First-principles data

BiCuSeO in P4/nmm by LDA (remark: doubtful: the gap is so narrow that the bands may be inverted) -> CBM effective mass 0.14 m0
orthorhombic TaNbV2O10 in Amm2, orthorhombic, ε_biax = +3% in the (001) plane, all other strains zero by PW91 (remark: doubtful) -> CBM effective mass 1.21 m0
tetragonal Sr2ZrTiO6 in P4/mmm, tetragonal, pressurized to 3 GPa by GGA-PBE -> CBM effective mass 0.62 m0
10H-ZnS in P63mc, hexagonal, under biaxial strain of +0.8% in the (0001) plane by LDA -> CBM effective mass 0.16 m0 [measured: unstrained ZnS (phase not stated): electron mass 0.28 m_e (at Γ)]